Calculated properties

compound, symmetry, case, theory, magnetic moment of Ti [μB], magnetic moment of O [μB]
cobalt metal, No. 225, "interstitial O paired with Ti substituting for Co, supercell of 108 sites, pair distance 1.89 Å, 4 shared host neighbours, O with 5 neighbouring Co", r2SCAN, 0.58, 0.10